Compound	System	Functional	Remark	Log10 of the forward rate constant in s⁻¹ (200 °C, per site at unit coverages)	Log10 of the forward rate constant in s⁻¹ (300 °C, per site at unit coverages)	Log10 of the forward rate constant in s⁻¹ (400 °C, per site at unit coverages)	Log10 of the backward rate constant in s⁻¹ (300 °C, per site at unit coverages)
the reaction Ru(cymene)* + O* → Ru(cyclo[C(CH(CH3)2)CHCHC(CH2)CHCH])* + OH* on Ru(0001)	cymene: p-cymene	harmonic transition-state theory on rev-vdW-DF2	this method missed its lab check on barriers; no saddle, and the path may rise further	-1.9	0.6	2.4	2.1